{"compound": "TaN(100) (cubic, clean, distorted)", "system": "surface Ta atom (bonded to 5 N, and to F of the adsorbate; 0.6 Å below the adsorbate-free surface's top heavy atom; one of 4 alike) beside intact adsorbed MoF6, adsorbed at an areal density of 0.65/nm²", "method": "r2SCAN on r2SCAN+rVV10 geometries", "remark": "the thin slab distorts; the surface is metastable, as it has a lower form; at best metastable, as a reacted form is lower", "Bader charge of Ta (ground state) [e]": 2.01, "Bader charge of Ta (with the core hole, counting its charge) [e]": 1.52, "range of the initial-state Ta 4f7/2 shifts over the like atoms (highest less lowest) [eV]": 0.07}